[GGA-PBE] Sr₂SnS₄ [Ama2, no. 40], neutral sulfur-on-tin antisite defect (S_{Sn}), 28 atoms per supercell: mean outward shift of the defect site's first shell of neighbours = -0.113 Å, largest shift of a host atom = 0.544 Å
[GGA-PBEsol] KCd₁₃ [Fm-3c, no. 226], magnesium on the cadmium site (Mg_{Cd}) (12-fold site), 1 of 26 replaced: substitution energy = -0.2 eV
[PBE+D3(BJ)] fcc Cs(1 1 0), d_slab = 16.1 Å: density of states within about 0.2 eV of the Fermi level = 1.230 states/eV per atom
[SevenNet-l3i5 (machine-learned potential)] Hf₂Zr₃NbN₆ [P3m1, no. 156], tantalum on the niobium site (Ta_{Nb}), 1 of 4 replaced: substitution energy = -0.1 eV